DFT results

We ran PBEsol on Co7ZnN2 in Fm-3m, no. 225 and found that its phonon-limited resistivity at 300 K along the best direction is 36.68 μΩ cm, its mean spin polarisation of a current that phonons alone scatter is 28 %, its size of the mean spin polarisation of a current that phonons alone scatter is 28 % and its largest spin polarisation along any direction of a current that phonons alone scatter is 28 %.

We ran r²SCAN on LaAsTe in Pnma, no. 62 and found that its energy of formation is -1.50 eV per atom.

We ran r²SCAN on In3GaP4 in I-42m, no. 121 and found that its volume is 24.2 Å³ per atom.

We ran HSE06 on Sc6IrO12 in R-3, no. 148 (temperature: 300) (remark: without scattering by spins) and found that its lattice thermal conductivity in its best direction at 300 K by the Boltzmann equation in HSE06 is 7.47 W/(m K), its mean lattice thermal conductivity with one isotope of each element at 300 K by the Boltzmann equation in HSE06 is 6.48 W/(m K), its lattice thermal conductivity along a at 300 K by the Boltzmann equation in HSE06 is 5.98 W/(m K), its lattice thermal conductivity along b at 300 K by the Boltzmann equation in HSE06 is 5.98 W/(m K) and its lattice thermal conductivity along c at 300 K by the Boltzmann equation in HSE06 is 7.47 W/(m K).

We ran r²SCAN+rVV10 on Ruddlesden–Popper SrNd2Al2O7 and found that its density is 6.47 g/cm³ and its energy above competing phases is -8 meV/atom.

We ran HSE06 on ScAsTe in P4/nmm, no. 129 and found that its calculated band gap is 0.00 eV.

We ran r²SCAN+rVV10 on Cu2ZnGeSe2S2 in Pmn21, no. 31 and found that its net moment is 0.00 μB per atom.

When SrAg2SiSe4 in I222, no. 23 is calculated with r²SCAN+rVV10, the volume is 24.6 Å³ per atom.